Task: estimate the HSE06 result for a thin film exposing the (0001) face of Ag3Cu intermetallic (ca. 9 Å thick, outermost silver exchanged for magnesium).
Answer: calculated energy band gap 0.00 eV

Q: What does PBEsol give for a (100)-oriented surface of RhCo2Ni intermetallic in I4/mmm (5.4 Å thick film)?
A: The workfunction is 4.93 eV.

Task: estimate the r2SCAN result for TiFe2Zn20 intermetallic in Fd-3m.
Answer: volume per atom 13.8 Å^3/atom

Task: estimate the r2SCAN result for CoNiV4Se8 (cobalt nickel vanadium selenide) in P-1.
Answer: E_mix (ref. NiV2Se4 and CoV2Se4, both C2/m) -0.456 meV atom⁻¹

Task: estimate the PBEsol result for a cadmium dopant on a palladium site (Cd_Pd) (site 2 of 5) in MnPd14Ga intermetallic in P4/mmm (1 of 28 replaced).
Answer: electronic density of states near the Fermi level (within about 0.4 eV) 1.090 states/eV per atom, spin polarization near the Fermi level 0.41 % and highest spin moment of any atom 3.926 Bohr magnetons

Task: estimate the HSE06 result for a palladium dopant on a rhodium site (Pd_Rh) (site 1 of 2) in RhAl2 intermetallic in P-62m (doped with 11.1% palladium).
Answer: electronic density of states near the Fermi level (within about 0.4 eV) 0.223 states/eV per atom

Q: What does HSE06 give for a (11-20)-oriented surface of Sc2SnN (scandium tin nitride) in R-3m (4.9 Å thick film)?
A: The electronic density of states near the Fermi level (within about 0.2 eV) is 0.618 states/eV per atom.

Q: What does HSE06 give for a copper dopant on a titanium site (Cu_Ti) in Ti2Rh intermetallic in I4/mmm (1 of 18 replaced)?
A: The substitutional energy is 1.79 eV.

Task: estimate the r²SCAN+D3(BJ) result for a neutral Se vacancy (site 6 of 6) in Ga7AlSe6S2 in P3m1 (48-atom cell, from the pure elements).
Answer: energy of formation 3.14 eV

Q: What does PET-MAD-S 1.6 (machine-learned potential) give for a (101)-oriented surface of Y2ScRh3 intermetallic in P4/mmm (9.4 Å thick film)?
A: The γ_surf is 1.83 J/m2.

Q: What does BEEF-vdW give for a (001)-oriented surface of nickel diantimonide (NiSb2) in Pa-3 (6.2 Å thick film) (remark: doubtful: it includes the strain energy of another functional's geometry)?
A: The γ_surf is 0.66 J/m2.

Q: What does PBEsol give for a neutral hafnium vacancy defect (Vac_Hf) in a sheet of HfZrS4 (hafnium zirconium sulfide) (vs. pure elements, 24 atoms/cell)?
A: The energy of formation is 7.36 eV.

Task: estimate the PBEsol result for neutral antisite silver on the lanthanum sublattice (Ag_La) in LaAg2O4 (lanthanum silver oxide) in C2/c (supercell size: 28 atoms).
Answer: average outward breathing displacement of the defect's nearest neighbours 0.026 angstrom and maximum host-atom displacement Δr_max 0.087 angstrom

Q: What does rVV10 give for NbW2S4Te2 in Cm?
A: The electronic density of states near the Fermi level (within about 0.2 eV) is 0.417 states/eV per atom.

Task: estimate the HSEsol result for a (010)-oriented surface of Mg2AgInS4 (magnesium silver indium sulfide) in Cm (6.1 Å thick film).
Answer: calculated Eg (direct) 2.046 eV

Task: estimate the HISS result for Li substituting for Si (site 2 of 3) in HP2-SiS2 in P21/c (1 in 12).
Answer: calculated occupied-unoccupied gap 2.071 eV, net spin magnetisation per cell 1 Bohr magnetons and highest spin moment of any atom 0.326 Bohr magnetons

Task: estimate the HSE06 result for Y5TeSe5 in C2/m.
Answer: calculated energy band gap 0.00 eV

Task: estimate the PBEsol result for the (100) surface of Cs2GeCl5Br in I4mm (3.7 Å film).
Answer: calculated Eg (direct) 2.321 eV

Q: What does rev-vdW-DF2 give for the (010) surface of CaPtSi in Pnma (8.7 Å film)?
A: The γ_surf is 1.23 J/m2.

Q: What does r2SCAN give for a germanium dopant on a bismuth site (Ge_Bi) (6-fold site) in pilsenite (Bi4Te3) (1 of 16 replaced)?
A: The substitutional energy is 0.48 eV.

Task: estimate the SevenNet-l3i5+D3(BJ) (machine-learned potential) result for PbHf3O7 (lead hafnium oxide) in P2_1/m.
Answer: volume per atom 14.5 Å^3/atom

Q: What does rev-vdW-DF2 give for Ge substituting for Ni in CuAl2-type Ta2Ni in I4/mcm (25% Ge)?
A: The electronic density of states near the Fermi level (within about 0.4 eV) is 0.818 states/eV per atom.

Q: What does LDA give for Sb substituting for S (site 1 of 2) in a sheet of ZrS2Br2 (25% Sb) (remark: doubtful)?
A: The electron affinity is 5.48 eV.

Task: estimate the HSE06 result for a (110)-oriented surface of Sc2RuCo intermetallic in Fm-3m (6.6 Å thick film).
Answer: workfunction 4.12 eV

Q: What does PBEsol give for a nickel dopant on a zinc site (Ni_Zn) in SrZnGa intermetallic in P6_3/mmc (1 of 8 replaced)?
A: The electronic density of states near the Fermi level (within about 0.4 eV) is 0.673 states/eV per atom.

Task: estimate the r2SCAN result for a (110)-oriented surface of Zr2TiNb2N5 (zirconium titanium niobium nitride) in I4mm (8.8 Å thick film).
Answer: electronic density of states near the Fermi level (within about 0.2 eV) 0.321 states/eV per atom

Task: estimate the PBEsol result for CoIrGe2 (cobalt iridium germanide) in P2_1.
Answer: electronic density of states near the Fermi level (within about 0.4 eV) 0.529 states/eV per atom and E_mix (ref. CoGe and IrGe, both P213) 12.24 meV atom⁻¹

Task: estimate the PBEsol result for a strontium dopant on a rubidium site (Sr_Rb) (next to 3 Bi and 6 K) in Rb2K4SbBi in P-6m2 (doped with 12.5% strontium) (remark: doubtful: the moment doesn't fit the electron count, so bands are partly filled on this k-mesh).
Answer: net spin magnetisation per cell 0.750 Bohr magnetons and highest spin moment of any atom 0.030 Bohr magnetons

Q: What does HISS give for a (100)-oriented surface of Sr2AlBiO6 (strontium aluminum bismuth oxide) in I4/m (5.6 Å thick film)?
A: The ionization potential (IP) is 6.65 eV.

Q: What does LDA give for a neutral titanium vacancy defect (Vac_Ti) in Ti3Co2Al3 intermetallic in P-62m (supercell size: 24 atoms)?
A: The electronic density of states near the Fermi level (within about 0.4 eV) is 0.733 states/eV per atom.

Task: estimate the GAM result for hcp silver in P6_3/mmc.
Answer: electronic density of states near the Fermi level (within about 0.4 eV) 0.272 states/eV per atom

Q: What does PBEsol give for Pd substituting for Al (next to 6 Al and 6 Co) in Co2Al5 in P63/mmc (1 in 20)?
A: The electronic density of states near the Fermi level (within about 0.4 eV) is 0.386 states/eV per atom.